Calculated properties

hexagonal tungsten silicide (space group P6222), manganese substituting for silicon, site fraction 1/18; HSE12s (remark: doubtful: the cell isn't fully relaxed); calculated E_LUMO − E_HOMO 0.000 eV; total spin moment per cell 3.75 Bohr magnetons; maximum site-projected spin moment 4.152 Bohr magnetons
Hf-Co-In compound HfCoIn5 (space group P4/mmm); rMS-RPBEl; N(E) within ~0.4 eV of EF 0.471 states/eV per atom
Ru-Ni-Al compound RuNiAl12 (space group Amm2), neutral aluminum vacancy defect (next to 9 Al, 1 Ni and 1 Ru), supercell size: 28 atoms; r2SCAN-L (remark: doubtful: a label or description may not fit the structure that was computed); N(E) within ~0.4 eV of EF 0.366 states/eV per atom
BaSbO2Cl (space group Cmcm), (100) surface plane, 8.7 Å thick; r2SCAN+D3(BJ); calculated minimum direct energy gap 2.057 eV
Mn-Fe compound Mn5Fe, film with its surfaces parallel to the (010) planes, ≈11 Å thick, Mn → V substitution at the outermost Mn sites; PBEsol; mean distance to the closest neighbouring atom 2.386 Å; out-of-plane distance between the outermost atoms 8.814 Å; shortest interatomic distance between a substituted site and the remainder of the film 2.529 Å
Zr6CO2 (space group P-31m); r2SCAN; N(E) within ~0.4 eV of EF 0.766 states/eV per atom; Hill shear modulus 70.69 GPa; Young's modulus (Voigt–Reuss–Hill average) 185.7 GPa; elastic modulus C11 276.5 GPa; elastic modulus C12 117.9 GPa; elastic modulus C13 104.8 GPa
CdGa2SiO6 (space group P-3m1), neutral cadmium vacancy defect, supercell size: 40 atoms; r2SCAN+rVV10; calculated width of the largest electronic gap close to EF 0.852 eV; calculated E_LUMO − E_HOMO 0.000 eV
MgAg2SiS4 (space group I-42m), gallium substituting for silicon, site fraction 1/4; r2SCAN; energy of substitution 0.77 eV
FeCo2S4 (space group I41/amd), neutral Co vacancy, 28-atom cell, from the pure elements; HSE06 (remark: doubtful: it includes the strain energy of another functional's geometry); E_f 1.15 eV
NiAu3As8 (space group R-3); r2SCAN; N(E) within ~0.4 eV of EF 0.400 states/eV per atom
Sr5N2S2 (space group C2/m), (110) surface, 13.4 Å film; PBEsol; ionisation energy 3.15 eV
VNi2Ga (space group I4/mmm), W substituting for V, 1 in 8; PBEsol; energy of substitution 1.01 eV